{"compound": "R-3m Bi(0001) on P-3m1 CaMg2As2(0001)", "method": "r²SCAN+rVV10", "remark": "this method failed a lab check: work of separation", "ideal work of separation [J m⁻²]": 0.45}
{"compound": "orthorhombic NiGe (001) on top of TaN (10-10) [P-6m2]", "method": "r²SCAN+rVV10", "ideal work of separation [J m⁻²]": 1.87, "minimum atom–atom distance between film and substrate [angstrom]": 1.94, "contact potential difference (CPD) [eV]": -0.88}
{"compound": "cubic Pd13Te3 (111) on top of hcp Tl (0001)", "method": "r²SCAN+rVV10", "ideal work of separation [J m⁻²]": 2.32, "minimum atom–atom distance between film and substrate [angstrom]": 2.70, "contact potential difference (CPD) [eV]": 0.98}
{"compound": "orthorhombic Y3Ge5 (010) on top of tetragonal TiGa3 (112)", "method": "r²SCAN+rVV10", "ideal work of separation [J m⁻²]": 1.79, "minimum atom–atom distance between film and substrate [angstrom]": 2.61, "contact potential difference (CPD) [eV]": -0.31}
{"compound": "zircon-type HfSiO4 (110) on top of cubic CaTe (100)", "method": "r²SCAN+rVV10", "ideal work of separation [J m⁻²]": 0.51, "minimum atom–atom distance between film and substrate [angstrom]": 2.42, "potential step due to the interface dipole [eV]": 0.23}
{"compound": "4H SiC(11-20) on C2/c BiO2(100)", "method": "r²SCAN+rVV10", "ideal work of separation [J m⁻²]": 2.41, "minimum atom–atom distance between film and substrate [angstrom]": 1.62, "potential step due to the interface dipole [eV]": 0.64}
{"compound": "orthorhombic LaRh (010) on top of hexagonal Co (10-10)", "method": "r²SCAN+rVV10", "ideal work of separation [J m⁻²]": 2.79, "minimum atom–atom distance between film and substrate [angstrom]": 2.54, "contact potential difference (CPD) [eV]": -2.02}
{"compound": "D03 LaMg3 (100) on top of rhombohedral Bi2Te3 (0001)", "method": "r²SCAN+rVV10", "remark": "this method failed a lab check: work of separation", "ideal work of separation [J m⁻²]": 1.80}